First-principles data

[rev-vdW-DF2//r2SCAN+rVV10] bare Mo(110), reaction Mo(cht)(CO)3 → Mo(cht)(CO)2* + CO* (Mo(cht)(CO)3 = tricarbonyl(cycloheptatriene)molybdenum) at a full inhibitor layer of pyridine (bound by pyridine → C5H4N* + ½ H2; 4.6 per nm²), 1.54 nm² cell (remark: not checked against measurements; a spectator ligand has slipped on or left its metal; from a constrained structure, not a true saddle; the inhibitors move aside, over an unknown barrier; the top may be a constrained point on the way into the layer): transition-state energy (relative to the separated reactants) = 2.75 eV, shift of the transition-state energy by the inhibitor (inhibited less uninhibited surface, each at its best site) = 7.69 eV
[r2SCAN+rVV10] W(110) (clean surface), reaction HfCl4 → HfCl3* + Cl* at a full inhibitor layer of butyl(dimethylamino)dimethylsilane (bound by SiMe2(nBu)(NMe2) → SiC8H20N* + ½ H2; 2.0 per nm²), in-plane cell area 1.48 nm² (remark: not checked against measurements; from a constrained structure, not a true saddle; the inhibitors move aside, over an unknown barrier; the top may be a constrained point on the way into the layer): transition-state energy (relative to the separated reactants) = -0.72 eV, shift of the transition-state energy by the inhibitor (inhibited less uninhibited surface, each at its best site) = 2.30 eV
[HSE06-D3(BJ)//r2SCAN+rVV10] NH₂/NH-terminated amorphous Si₃N₄ (4.3 NH₂/nm², 4.3 NH/nm²), reaction N-H* + MoO2Cl2 → N-MoO2Cl* + HCl at a full inhibitor layer of pinacolborane (bound by HBpin + H* → BC6H12O2* + H2; 1.7 per nm²), in-plane cell area 1.16 nm² (remark: not checked against measurements; an unconfirmed saddle; its edge-sharing tetrahedra may be unusually reactive; one patch of a glass that a learned potential made; the slab has a lower form): transition-state energy (relative to the separated reactants) = 0.31 eV, activation barrier (from the adsorbed state) = 1.39 eV
[r2SCAN+rVV10] Ru(0001) (clean surface), reaction Ru(EtCp)2 → C14H17Ru* + H* (by C-H scission; Ru(EtCp)2 = bis(ethylcyclopentadienyl)ruthenium) at a full inhibitor layer of butanal (bound by butanal → C4H7O* + ½ H2; 3.8 per nm²), in-plane cell area 1.57 nm² (remark: not checked against measurements; the inhibitors move aside, over an unknown barrier): transition-state energy (relative to the separated reactants) = 0.85 eV, activation barrier (from the adsorbed state) = 1.67 eV, shift of the transition-state energy by the inhibitor (inhibited less uninhibited surface, each at its best site) = 3.15 eV, reaction energy (from the separated reactants to the adsorbed products) = 0.21 eV
[optB88-vdW//r2SCAN+rVV10] bare TiN(100) slab, reaction [C4H9O3P]H* + Hf(NMe2)4 → [C4H9O3P]Hf(NMe2)3* + HNMe2 (Hf(NMe2)4 = tetrakis(dimethylamido)hafnium) at a full inhibitor layer of butylphosphonic acid (bound by BuPO3H2 → PC4H10O3* + ½ H2; 5.6 per nm²), less one molecule per cell,, in-plane cell area 1.78 nm² (remark: not checked against measurements; an unconfirmed saddle): transition-state energy (relative to the separated reactants) = 0.91 eV, activation barrier (from the adsorbed state) = 1.72 eV
[r2SCAN+rVV10] Cu(111) (clean surface), reaction Hf(OtBu)4 → C16H35HfO4* + H* (by C-H scission; Hf(OtBu)4 = tetrakis(tert-butoxo)hafnium) at a full inhibitor layer of acetylacetone (enol) (bound by Hacac → C5H7O2* + ½ H2; 2.7 per nm²), in-plane cell area 1.48 nm² (remark: not checked against measurements; the inhibitors move aside, over an unknown barrier): transition-state energy (relative to the separated reactants) = 0.73 eV, activation barrier (from the adsorbed state) = 1.49 eV, shift of the transition-state energy by the inhibitor (inhibited less uninhibited surface, each at its best site) = 1.07 eV, reaction energy (from the separated reactants to the adsorbed products) = -0.13 eV
[PBE0-D3(BJ) on r2SCAN+rVV10 geometries] a-GeS₂, reaction Ge-S + H2O → Ge-OH + H-S of one molecule with one Ge-S bond, one bond chosen as representative, 2.26 Å long, coordination 4 S at the attacked Ge and 2 Ge at the leaving S, angle at that S 82° (remark: barely checked against measurements; a learned potential made the glass; probably about 0.2 eV too low, to judge by coupled cluster on molecules): transition-state energy (relative to the free gas and the empty glass) = 0.87 eV, activation barrier (from the molecule's lowest state beside the bond) = 0.87 eV
[ωB97M-V//r2SCAN+rVV10] a-SiO₂ with a surface OH coverage of 4.1 per nm², reaction O-[C3H9Si]* + RuCp2 → O-Ru(C5H5)* + [C3H9Si]C5H5 (RuCp2 = bis(cyclopentadienyl)ruthenium) at a full inhibitor layer of (dimethylamino)trimethylsilane (bound by SiMe3(NMe2) + H* → SiC3H9* + C2H7N; 2.8 per nm²), in-plane cell area 1.45 nm² (remark: not checked against measurements; a higher saddle may lie on the way; one patch of a glass that a learned potential made; the slab has a lower form): transition-state energy (relative to the separated reactants) = 3.60 eV, activation barrier (from the adsorbed state) = 4.24 eV
[r2SCAN+rVV10] Pt(111) (clean surface), reaction Ru(C6H6)(chd) → C12H13Ru* + H* (by C-H scission; Ru(C6H6)(chd) = (benzene)(1,3-cyclohexadiene)ruthenium), in-plane cell area 1.07 nm² (remark: this method missed its lab check on barriers; its electronic state is in doubt; the saddle may be that of another motion): transition-state energy (relative to the separated reactants) = -1.31 eV
[HSE06-D3(BJ)//r2SCAN+rVV10] a-HfO₂ with a surface OH coverage of 6.7 per nm², reaction O-H* + Hf(OtBu)4 → O-Hf(OtBu)3* + tBuOH (Hf(OtBu)4 = tetrakis(tert-butoxo)hafnium) at a full inhibitor layer of bis(dimethylamino)dimethylsilane (bound by SiMe2(NMe2)2 + H* → SiC4H12N* + C2H7N; 1.7 per nm²), in-plane cell area 1.19 nm² (remark: not checked against measurements; a higher saddle may lie on the way; a surface atom is drawn up, over an unknown barrier; an unconfirmed saddle; one patch of a glass that a learned potential made): transition-state energy (relative to the separated reactants) = 0.46 eV, shift of the transition-state energy by the inhibitor (inhibited less uninhibited surface, each at its best site) = 2.60 eV
[r2SCAN+rVV10] a-Al₂O₃ with a surface OH coverage of 7.2 per nm², reaction [C11H19O2]* + MoO2Cl2 → Cl* + [C11H19O2]MoO2Cl* at a full inhibitor layer of 2,2,6,6-tetramethyl-3,5-heptanedione (enol) (bound by Hthd + OH* → C11H19O2* + H2O; 1.8 per nm²), less one molecule per cell,, in-plane cell area 1.11 nm² (remark: not checked against measurements; one patch of a glass that a learned potential made; the slab has a lower form): transition-state energy (relative to the separated reactants) = -0.20 eV, activation barrier (from the adsorbed state) = 1.45 eV
[ωB97M-V//r2SCAN+rVV10 with a CCSD(T) cluster correction] a-Si₂N₂O with mixed termination (1.7 NH₂ + 3.4 OH + 3.4 NH per nm²), reaction N-H* + Ge2H6 → N-GeH2(GeH3)* + H2, in-plane cell area 1.18 nm² (remark: r2SCAN+rVV10 missed its lab check on barriers; its edge-sharing tetrahedra may be unusually reactive; one patch of a glass that a learned potential made; the slab has a lower form): transition-state energy (relative to the separated reactants) = 1.52 eV
[rev-vdW-DF2//r2SCAN+rVV10] hydroxylated m-ZrO₂(-111) with 4.5 bridging OH/nm², reaction MoCl5 → MoCl4* + Cl* at a full inhibitor layer of bis(dimethylamino)dimethylsilane (bound by SiMe2(NMe2)2 + H* → SiC4H12N* + C2H7N; 2.3 per nm²), less one molecule per cell,, in-plane cell area 1.33 nm² (remark: not checked against measurements; from a constrained structure, not a true saddle): transition-state energy (relative to the separated reactants) = -2.30 eV, activation barrier (from the adsorbed state) = 0.78 eV, shift of the transition-state energy by the inhibitor (inhibited less uninhibited surface, each at its best site) = 0.18 eV
[rev-vdW-DF2//r2SCAN+rVV10] a-TiO₂ with a surface OH coverage of 4.1 per nm², reaction Ru(tmm)(CO)3 → Ru(tmm)(CO)2* + CO (Ru(tmm)(CO)3 = tricarbonyl(trimethylenemethane)ruthenium) at a full inhibitor layer of aniline (bound by aniline + OH* → C6H6N* + H2O; 2.7 per nm²), less one molecule per cell,, in-plane cell area 1.46 nm² (remark: not checked against measurements; an unconfirmed saddle; one patch of a glass that a learned potential made): transition-state energy (relative to the separated reactants) = 0.99 eV, activation barrier (from the adsorbed state) = 1.63 eV, shift of the transition-state energy by the inhibitor (inhibited less uninhibited surface, each at its best site) = -0.07 eV
[optB88-vdW//r2SCAN+rVV10] a-Ta₂O₅ with a surface OH coverage of 4.7 per nm², reaction [C6H6N]* + MoCl5 → Cl* + [C6H6N]MoCl4* at a full inhibitor layer of aniline (bound by aniline + OH* → C6H6N* + H2O; 3.9 per nm²), in-plane cell area 1.27 nm² (remark: not checked against measurements; from a constrained structure, not a true saddle; one patch of a glass that a learned potential made; the slab has a lower form; the top may be a constrained point on the way into the layer): transition-state energy (relative to the separated reactants) = -0.33 eV
[rev-vdW-DF2 on r2SCAN+rVV10 geometries] amorphous Al2SiO5, reaction Si-O + H2O → Si-OH + H-O of one molecule with one Si-O bond, at one 1.61 Å bond picked as typical, with the attacked Si bonded to 4 O, and the leaving O to 2 Si at an angle of 144° to the bond (remark: barely checked against measurements; a learned potential made the glass; other bonds change too; probably about 0.2 eV too low, to judge by coupled cluster on molecules; the search is unsure in glasses with a metal; the highest of 2 saddles; a higher saddle may lie on the way): transition-state energy (relative to the free gas and the empty glass) = 1.16 eV